Calculated properties

formula & symmetry & case & theory & remark & result \\
\hline
wurtzite aluminium nitride & P6$_{3}$mc, hexagonal & nearest-neighbor Ge$_{\mathrm{Al}}$–V$_{\mathrm{Al}}$ pair, charge 0, spin 1, about C1 symmetry, nucleus: Al with 4 N at 1.87 to 1.89 Å, 1.87 Å from the atom with the most spin, the lower in isotropic coupling's size of 2 such & r2SCAN on HSE06 geometries & - & ²⁷Al quadrupolar coupling constant -2.91 MHz; site spin magnetisation (Voronoi-cell integration) -0.001 electrons \\
theta-aluminum(III) oxide & - & nearest-neighbor Ga$_{\mathrm{Al}}$–V$_{\mathrm{O}}$ pair, charge -1, spin 1/2, on the Al site with 4 O at a mean 1.77 Å and the O site with 3 Al at a mean 1.79 Å, about C1 symmetry, nucleus: Al with 5 O at 1.89 to 2.05 Å, with the most spin & PBEsol on HSE06 geometries & the sign means little, as η is near 1 & ²⁷Al quadrupolar coupling constant -3.15 MHz \\
ordered Hf$_{0.5}$Zr$_{0.5}$O$_{2}$ & Pc, monoclinic & nearest-neighbor Al$_{\mathrm{Hf}}$–W$_{\mathrm{Hf}}$ pair, polar orthorhombic phase, Hf and Zr in alternate (001) planes, charge 0, spin 1/2, about C1 symmetry, nucleus: Al with 6 O at 1.89 to 2.13 Å, part of the defect, 3.76 Å from the atom with the most spin & DD-PBE0 on HSE06 geometries & the sign means little, as η is near 1 & ²⁷Al quadrupolar coupling constant 2.86 MHz \\